Simulation summary

formula  case  theory  remark  result
a-In–Ga–Zn–O with cation ratio In:Ga:Zn = 1:2:1  O atom (bonded to 2 In, 1 Ga and 1 Zn; 2.79 Å from the defect) at an O vacancy holding one H (charge -1; as H on metal; the missing O was bonded to 2 In and 1 Ga; nearest metals Zn at 1.6 Å, Ga at 1.7 Å, In at 2.3 Å, In at 2.5 Å and In at 3.7 Å)  r2SCAN meta-GGA  such values missed their lab check; a learned potential made the glass; metals trap two of the electrons, and in HSE06 such forms are almost never as stable as charge +1  electric quadrupole coupling constant C_Q of the O-17 nucleus -4.28 MHz; ηQ 0.84
amorphous Ga-Zn oxide (Ga:Zn = 2:1)  O atom (bonded to 2 Ga; 3.61 Å from the defect) at interstitial H (charge -1; as H on metal; nearest metals Zn at 1.6 Å, Ga at 1.8 Å, Ga at 2.9 Å, Zn at 3.1 Å and Zn at 3.2 Å)  HSE06 on r²SCAN geometries  such values missed their lab check; a learned potential made the glass; usually not the lowest form at this charge  electric quadrupole coupling constant C_Q of the O-17 nucleus -6.99 MHz
amorphous oxide of In and Ga in the atomic ratio 1:1  O atom (bonded to 3 In and 1 Ga; 3.77 Å from the defect) at an O vacancy holding one H (charge +1; as H on metal; the missing O was bonded to 2 In and 2 Ga; nearest metals Ga at 1.6 Å, In at 2.2 Å, In at 2.3 Å, Ga at 2.6 Å and Ga at 3.6 Å)  HSE06 on r²SCAN geometries  such values missed their lab check; a learned potential made the glass  electric quadrupole coupling constant C_Q of the O-17 nucleus -3.69 MHz
amorphous oxide of In and Ga in the atomic ratio 2:1  O atom (bonded to 4 In at 2.06 to 2.42 Å), quenched sample no. 8, free of defects  r²SCAN with semicore states  such values missed their lab check; a learned potential made the glass; the sign means little, as η is near 1  electric quadrupole coupling constant C_Q of the O-17 nucleus 2.22 MHz
a-In–Ga–Zn–O with cation ratio In:Ga:Zn = 1:3:6  O atom (bonded to 1 In, 1 Ga and 1 Zn at 1.85 to 2.24 Å), quenched sample no. 6, free of defects  r²SCAN with semicore states  such values missed their lab check; a learned potential made the glass  electric quadrupole coupling constant C_Q of the O-17 nucleus 5.56 MHz
amorphous Ga-Zn oxide (Ga:Zn = 1:2)  O atom (bonded to 4 Zn; 2.60 Å from the defect) at an O vacancy (charge +2; the missing O was bonded to 1 Ga and 2 Zn; nearest metals Zn at 1.9 Å, Ga at 2.2 Å, Zn at 2.6 Å, Ga at 3.2 Å and Ga at 3.9 Å)  LAK on r²SCAN geometries  such values missed their lab check; a learned potential made the glass; includes a lasting rearrangement of the glass  electric quadrupole coupling constant C_Q of the O-17 nucleus 4.75 MHz
amorphous oxide of In and Zn in the atomic ratio 2:1  O atom (neighbours Zn at 1.88 Å (which has 4 O), Zn at 2.01 Å (5 O), In at 2.12 Å (6 O); 2.95 Å from the defect) at an O vacancy (charge +2; the missing O was bonded to 2 In and 1 Zn; nearest metals In at 2.1 Å, Zn at 2.4 Å, In at 3.0 Å, Zn at 3.0 Å and In at 3.2 Å)  LAK on r²SCAN geometries  such values missed their lab check; a learned potential made the glass; includes a lasting rearrangement of the glass  electric quadrupole coupling constant C_Q of the O-17 nucleus 4.10 MHz; ηQ 0.60
amorphous In-Ga oxide (In:Ga = 3:1)  O atom (bonded to 3 In and 1 Ga; to 1 In and 2 Ga without the defect; 1.79 Å from the defect) at an O vacancy (charge +2; the missing O was bonded to 2 In and 1 Ga; nearest metals Ga at 2.3 Å, In at 2.5 Å, In at 2.5 Å, Ga at 2.6 Å and In at 2.9 Å)  r2SCAN meta-GGA  such values missed their lab check; a learned potential made the glass  electric quadrupole coupling constant C_Q of the O-17 nucleus 3.24 MHz; ηQ 0.84